## Hf2Ni2Sn in Cmmm, No. 65
r²SCAN results
volume: 17 A^3/atom

## Ta2Nb5Co6 in R-3m, No. 166
r²SCAN results
volume: 14 A^3/atom